Calculated properties

Task: estimate the HSE12 result for the (110) surface of Cs5AuBr4 (space group I4/mmm) (14.4 Å film).
Answer: theoretical smallest direct gap 3.702 eV

Task: estimate the TPSS result for orthorhombic Ta₄ReWMn₂ (space group Pmm2).
Answer: density of states within about 0.4 eV of the Fermi level 0.480 states/eV per atom

Task: estimate the r2SCAN result for a neutral vanadium-on-Ti antisite defect in hexagonal Ti₂VC (space group P6₃/mmc) (32-atom supercell).
Answer: mean outward shift of the defect site's first shell of neighbours -0.040 Å

Task: estimate the PBEsol+DMFT result for a (110)-oriented cubic HfCoNiGa surface (space group F-43m) (film 6.3 angstroms in thickness).
Answer: largest lasting moment of a d shell in the paramagnet 0.391 μB, largest instantaneous moment of a d shell 1.491 μB and mass enhancement of the quasiparticles 1.471

Task: estimate the PBEsol result for monoclinic Co₂Pd₂Ni₅ (space group C2/m).
Answer: Poisson's ratio (Hill average) 0.307, longitudinal speed of sound in a polycrystal 5.904 km/s, transverse speed of sound in a polycrystal 3.116 km/s and elastic Debye temperature 460.3 K

Task: estimate the r2SCAN+rVV10 result for a neutral vacant S site (next to 1 Nb and 2 Zr) in rhombohedral Zr₃NbS₈ (space group R-3m) (24-atom supercell) (remark: doubtful: the cell, or its vacuum, may be too small for this result).
Answer: density of states within about 0.4 eV of the Fermi level 0.399 states/eV per atom

Q: What does r2SCAN give for Ir on a lattice site (site 2 of 2) in 4H hexagonal Ag (1 out of 36)?
A: The lattice constant a is 2.905 Å, the lattice constant c is 9.412 Å, the mean distance from the doped site to its 12 nearest neighbours is 2.870 Å and the change in volume per atom is -0.699 %.

Q: What does r2SCAN give for Ga4Al4PAs7 (space group R3)?
A: The lattice constant a is 9.800 Å and the lattice constant c is 12.01 Å.

Task: estimate the r2SCAN result for substitutional Hf on the Nb site in trigonal Ba₃FeNb₂O₉ (space group P-3m1) (1 out of 6) (remark: doubtful).
Answer: substitution energy -2.16 eV

Q: What does r2SCAN give for a neutral vacant Nb site (site 2 of 2) in rhombohedral Nb₂WCo₉ (space group R3m) (36-atom supercell, referenced to the pure elements)?
A: The formation energy is 2.21 eV.

Task: estimate the PBEsol result for monoclinic Sr₂Mn₂SnO₈ (space group C2/m).
Answer: elastic Debye temperature 430.5 K

Q: What does r2SCAN+SOC give for a neutral Ir-on-In antisite in Sr2Ir2InSi (space group P4mm) (24-atom cell, from the pure elements)?
A: The formation energy is 1.31 eV.

Task: estimate the r2SCAN result for substitutional Pb on the Al site in monoclinic InGa₂AlAs₄ (space group Pm) (1 out of 4).
Answer: theoretical widest gap near the Fermi level 0.369 eV and theoretical gap between filled and empty levels 0.000 eV

Q: What does HSE06+D3(BJ) give for Hf2ZrTiSe8 (space group P3m1)?
A: The theoretical widest gap near the Fermi level is 0.694 eV and the theoretical gap between filled and empty levels is 0.694 eV.

Task: estimate the r2SCAN+SOC result for a (010)-oriented monoclinic La₈Ag₂Al surface (space group C2/m) (film 7.7 angstroms in thickness) (remark: doubtful: the cells may differ in a second way, such as a distortion that only some of them made, so their differences needn't come from the stated change).
Answer: work function 2.95 eV

Task: estimate the PBEsol+DMFT result for cubic TiNb₂V (space group F-43m).
Answer: largest lasting moment of a d shell in the paramagnet 0.929 μB, largest instantaneous moment of a d shell 2.118 μB and mass enhancement of the quasiparticles 1.444

Task: estimate the WC result for a (10-11) film of Pt2PdIn4 (about 7 Å thick (on the ordered crystal's own axes), with Al for the outermost In) (remark: doubtful).
Answer: density of states within about 0.2 eV of the Fermi level 0.367 states/eV per atom

Q: What does PET-OMat-S (machine-learned potential) give for CeY3Ag8In4 (space group Pm-3m)?
A: The shear modulus (Hill average) is 22.30 GPa, the Young's modulus (Hill average) is 60.44 GPa, the highest zone-centre vibration of the computed cell is 157.5 cm⁻¹, the energy of mixing from CeAg2In and YAg2In in the Fm-3m structure is 2.705 meV/atom, the Poisson's ratio (Hill average) is 0.355 and the longitudinal speed of sound in a polycrystal is 3.469 km/s.

Task: estimate the HSE06 result for tetragonal TaW₄Ir₅ (space group P4/mmm).
Answer: density of states within about 0.2 eV of the Fermi level 0.376 states/eV per atom

Q: What does r2SCAN+rVV10 give for a neutral vacant N site (3-fold site) in tetragonal RbLaSiC₄N₈ (space group I-4) (30-atom supercell, referenced to the pure elements)?
A: The formation energy is 3.20 eV.

Task: estimate the GAM result for substitutional Bi on the Ge site (site 2 of 3) in orthorhombic Nb₂W₂Ge₃Si₅ (space group Pmm2) (1 out of 6).
Answer: substitution energy 3.49 eV

Q: What does SevenNet-0 (machine-learned potential) give for a neutral vacant vanadium site (next to 2 Ti) in tetragonal TiV₅Sn₂ (space group P-4m2) (32-atom supercell, referenced to the pure elements)?
A: The formation energy is 0.48 eV.

Q: What does HISS give for a neutral vacant Ru site in hexagonal Ta₂RuAl₃ (space group P6₃/mmc) (36-atom supercell)?
A: The density of states within about 0.4 eV of the Fermi level is 0.475 states/eV per atom.

Task: estimate the PBEsol result for a (110)-oriented tetragonal Ti₅WRu₄ surface (space group P4/mmm) (film 8.6 angstroms in thickness).
Answer: work function 4.66 eV

Task: estimate the r2SCAN result for a (11-20)-oriented film of MgCd₂HgTe₄ (film thickness ~9 Å).
Answer: ionization potential 5.52 eV

Task: estimate the PBEsol result for monoclinic InAl₅PAs₅ (space group Cm).
Answer: volume 23.3 Å³ per atom

Q: What does SOGGA give for a (10-11)-oriented hexagonal Au₃Ag₂In₃ surface (space group P6₃/mcm) (film 11.0 angstroms in thickness)?
A: The density of states within about 0.2 eV of the Fermi level is 0.338 states/eV per atom.

Task: estimate the r2SCAN result for a neutral vacant O site (site 2 of 2) in cubic BaSr₇Ti₈O₂₄ (space group Pm-3m) (40-atom supercell, referenced to the pure elements) (remark: doubtful: the cells may be in different spin or electronic states, so their differences needn't come from the stated change).
Answer: formation energy 5.96 eV

Q: What does HSE06 give for In2SnGeGa2Te6 (space group Amm2)?
A: The volume is 28.7 Å³ per atom.

Q: What does mBEEF give for Br substituting for O in BaSc2O4 (space group I41/amd) (1 in 16)?
A: The net spin moment of the cell is 0.999 μB and the largest spin moment on one atom is 0.305 μB.

Task: estimate the vdW-DF result for a neutral Si vacancy (site 1 of 3) in Si9C (space group I-4) (30-atom cell, Si-rich) (remark: doubtful: it includes the strain energy of another functional's geometry).
Answer: formation energy 2.52 eV

Q: What does OFR2 give for W substituting for Zr in Zr2VFe3 (space group R-3m) (1 in 8) (remark: doubtful)?
A: The density of states within about 0.4 eV of the Fermi level is 0.990 states/eV per atom, the spin polarisation near the Fermi level is 1.38 %, the net spin moment of the cell is 15.14 μB and the largest spin moment on one atom is 1.844 μB.